First-principles data

HSE06+D3(BJ) gives In3GaTe4 (R3m) a m_e* of 0.24 m_0.